LuPt2Si2 in I4/mmm (r2SCAN structure) was studied in r²SCAN+SOC + Boltzmann transport with a constant mean free path (remark: the same calculation in r2SCAN missed its lab check), where its 1/(e·abs(mean R$_{H}$)) at 295 K equals 3.65 ×10²² cm⁻³ and its 295 K Hall mobility per nm of MFP equals 1.40 cm2/V·s. Within HSE06 + Boltzmann transport with a constant mean free path, MnP-type NiSi in Pnma (r2SCAN structure, axes b < a < c) (remark: the same calculation in r2SCAN missed its lab check) is found to have a 1/(e·abs(mean R$_{H}$)) at 295 K of 6.70 ×10²² cm⁻³ and a 295 K Hall mobility per nm of MFP of 0.743 cm2/V·s.